| formula | symmetry | case | method | remark | result | measured |
|---|---|---|---|---|---|---|
| Si₂CGe(100) surface | Pmn2₁, No. 31 | 10.2 Å thick film | DFT (LDA) | doubtful: it includes the strain energy of another functional's geometry | specific surface energy 1.25 J m⁻² | - |
| LaIrNiAs2 | Cmme | Co substituting for Ni, 1 in 6 | DFT-PBE | - | D(E) averaged from about 0.4 eV below to about 0.4 eV above EF 0.575 states/eV per atom; DOS spin polarization near EF -8.27 %; net spin magnetization integrated over the cell 1.055 Bohr magnetons; maximum site-projected spin moment 0.991 Bohr magnetons | - |
| CdZn2SSe2 | Cm | (010) surface, 4.1 Å film | DFT-PBE | - | specific surface energy 0.23 J m⁻² | - |
| Si₅C | Imm2, No. 44 | neutral native C interstitial, calculated in a cell of 30 atoms | DFT-PBEsol | - | D(E) averaged from about 0.4 eV below to about 0.4 eV above EF 0.132 states/eV per atom | - |
| Hf₂Zr₂MoC₅ | R3̄m, No. 166 | neutral missing C atom (next to 3 Hf and 3 Mo), 30-atom supercell, referenced to the pure elements | DFT-PBEsol | - | E_form -0.38 eV | - |
| Ru₂Rh(001) surface | Cmcm, No. 63 | 8.5 Å thick film | DFT-r2SCAN | - | D(E) averaged from about 0.2 eV below to about 0.2 eV above EF 1.166 states/eV per atom | - |
| vacancy-ordered double perovskite Rb2PtCl6 | Fm-3m | Ba substituting for Rb, 1 in 8 | DFT-PBE | doubtful: it includes the strain energy of another functional's geometry | energy of substitution -2.16 eV | - |
| moganite (silica) | - | (001) surface plane, 13.7 Å thick film | DFT (LDA) | - | valence band maximum below the vacuum level 7.07 eV | SiO2 (amorphous): ionisation energy 9.4 eV |
| WMo₂S₄TeSe | - | 2D sheet | PBE+rVV10L | doubtful: it includes the strain energy of another functional's geometry | mixing energy relative to isostructural WMo₂S₄Se₂ and WMo₂S₄Te₂ sheets 6.933 meV per atom | - |
| zircon-type lutetium phosphate(110) surface | I4₁/amd, No. 141 | 9.6 Å thick film | DFT-r2SCAN | - | electron affinity 2.51 eV | - |
| BSb | F-43m | (110) surface, 5.5 Å film | vdW-DF-cx | - | workfunction 5.26 eV | - |
| AgCuIn₂S₄ | I4̄, No. 82 | neutral missing Ag atom, calculated in a cell of 32 atoms | DFT-PBE | - | computed widest gap in the density of states around EF 0.331 eV; computed HOMO-LUMO gap 0.000 eV | - |
| Ta₂W₂Mo | Cm, No. 8 | - | r2SCAN+rVV10 | - | computed energy gap 0.00 eV | - |
| TaNbC₂(010) surface | C2/m, No. 12 | 6.3 Å thick film | DFT-r2SCAN | - | workfunction 4.06 eV | - |
| Sc₃AlInN₅ | Cm, No. 8 | - | DFT-r2SCAN | - | harmonic mean of the directional hole effective masses 0.639 m0; Sc₃In₂N₅–Sc₃Al₂N₅ mixing energy (C2/m endmembers as reference) 27.99 meV per atom | - |
| NbPSe(100) surface | Immm, No. 71 | 3.4 Å thick film | PET-MAD-S 1.6 (machine-learned potential) | - | specific surface energy 0.92 J m⁻² | - |